First-principles data

compound, symmetry, system, method, result
L12 MnPt3, Pm-3m, "(111) surface, 8.9 Å film", PBEsol, net magnetization 1.1 Bohr magnetons per atom
Ga3AlAs2P2, Cm, "(010) surface, 9.8 Å film", r²SCAN, IP 5.5 eV